First-principles data

Compound & Space group & Method & SOC-induced valence-band spin splitting [meV] & Conduction-band spin splitting [meV] & Conduction-band spin-splitting coefficient α [eV Å] \\
\hline
Ca2TlNaCl6 & R3, No. 146 & r²SCAN+SOC & 3 & 42 & 0.28 \\